DFT results

We ran TASK on LiScAuAl [F-43m] and found that its hole eff. mass (directional harmonic avg.) is 0.375 m_e.

When ScPO3 [R3m] is calculated with SOGGA11 (remark: doubtful), the hole eff. mass (directional harmonic avg.) is 6.954 m_e.

We ran r²SCAN on rhombohedral I6RbTl2Y [R3] and found that its hole eff. mass (directional harmonic avg.) is 1.090 m_e, its Hill shear modulus is 2.71 GPa, its modulus of elasticity (Hill average) is 7.55 GPa, its elastic modulus C11 is 16.91 GPa, its elastic modulus C12 is 13.09 GPa and its elastic modulus C13 is 9.80 GPa.

When monoclinic Ba4Ca5Se3Te6 [C2] is calculated with PBEsol, the hole eff. mass (directional harmonic avg.) is 0.372 m_e and the ΔH_mix relative to Ca3SeTe2 (P-3m1) and Ba3SeTe2 (P-3m1) is 48.32 meV per atom.

We ran r²SCAN on triclinic Cd4Mg2Se3Te3 [P1] and found that its hole eff. mass (directional harmonic avg.) is 0.348 m_e and its ΔH_mix relative to MgCd2Te3 (Cc) and MgCd2Se3 (Cc) is 10.46 meV per atom.

We ran rVV10 on Mn2NiO8 [P-3] and found that its hole eff. mass (directional harmonic avg.) is 1.462 m_e, its Hill shear modulus is 22.21 GPa, its modulus of elasticity (Hill average) is 52.21 GPa, its elastic modulus C11 is 67.38 GPa, its elastic modulus C12 is -0.80 GPa and its elastic modulus C13 is 18.36 GPa.

When monoclinic ordered In0.2Al0.8P0.4Sb0.6 [Cm] is calculated with PBEsol, the hole eff. mass (directional harmonic avg.) is 0.325 m_e.

We ran PBEsol+D3(BJ) on monoclinic Be8O3Se5 [Cm] and found that its hole eff. mass (directional harmonic avg.) is 0.514 m_e and its 50th-percentile optical transition energy is 6.863 eV.

When monoclinic CaCdI4 [C2/m] is calculated with TASK (remark: doubtful), the hole eff. mass (directional harmonic avg.) is 1.088 m_e.

When a 2D form of rhombohedral Bi2Te3 [R-3m] (thickness of 3 layers) is calculated with r²SCAN+D3(BJ), the hole eff. mass (directional harmonic avg.) is 0.420 m_e.

We ran PBEsol on tetragonal Be4CdTe5 [I-4m2] and found that its hole eff. mass (directional harmonic avg.) is 0.312 m_e, its Hill shear modulus is 31.52 GPa, its modulus of elasticity (Hill average) is 79.57 GPa, its elastic modulus C11 is 102.7 GPa and its elastic modulus C12 is 21.39 GPa.

When a 2D form of monoclinic BiHO6Se2 [Cc] (thickness of 2 layers) is calculated with r²SCAN+D3(BJ), the hole eff. mass (directional harmonic avg.) is 2.105 m_e.

We ran r²SCAN on rhombohedral ordered Cd0.8Zn0.2Se [R3m] and found that its hole eff. mass (directional harmonic avg.) is 0.253 m_e.

When orthorhombic ClCsF2 [Pnnm] is calculated with SCAN+rVV10, the hole eff. mass (directional harmonic avg.) is 4.503 m_e.

When monoclinic ordered BaSe0.6S0.2Te0.2 [Cm] is calculated with r²SCAN, the hole eff. mass (directional harmonic avg.) is 0.543 m_e and the ΔH_mix relative to Ba5Se4Te (I4/m) and Ba5S4Te (I4/m) is 2.639 meV per atom.

We ran TPSS on hexagonal CsS [P-62m] and found that its hole eff. mass (directional harmonic avg.) is 2.025 m_e.